Calculated properties

Q: What does DFT (r2SCAN) give for CsCl-type PdSc (110)?
A: The γ_surf is 1.3 J/m2.

Q: What does rev-vdW-DF2 give for orthorhombic TmHO (Pnma)?
A: The D_calc is 8.72 g/cm3 and the energy relative to competing phases is -18 meV atom⁻¹.

Task: estimate the DFT (r2SCAN) result for rhombohedral InAlB2O6 (R32).
Answer: D_calc 4.70 g/cm3, energy relative to competing phases 23 meV atom⁻¹ and E_coh 6.12 eV per atom

Task: estimate the DFT (r2SCAN) result for the (100) surface of PdSe (P42/mbc).
Answer: Ead (intact CH4, r2SCAN) -0.08 eV

Q: What does RPBE give for trigonal NbSc11Bi8Ca12S16 (01-12) (P-3m1)?
A: The DFT (RPBE) adsorption energy for H* is -0.20 eV.

Q: What does hybrid DFT (HSE06) give for SiTeCl2 (Cmcm)?
A: The theoretical minimum direct band gap is 3.31 eV, the theoretical band gap including spin-orbit coupling is 3.05 eV, the D_calc is 2.36 g/cm3 and the energy relative to competing phases is 39 meV atom⁻¹.

Q: What does DFT (r2SCAN) give for monoclinic MoSn2Sr4O10 (P2_1/c)?
A: The G is 68 GPa and the tensile modulus is 177 GPa.

Task: estimate the the study of adsorption in HSE06 (starting from r²SCAN+rVV10's structures) result for orthorhombic Nb6I13F (010) (Cmc2_1) (slab: large).
Answer: HSE06 adsorption energy of CO -0.65 eV